formula & symmetry & theory & density ρ [g/cc] & energy relative to competing phases [meV atom⁻¹] & atomization energy per atom [eV/atom] \\
\hline
AgCuInGaTe4 & I-4 & r2SCAN & 5.90 & 6 & 2.99 \\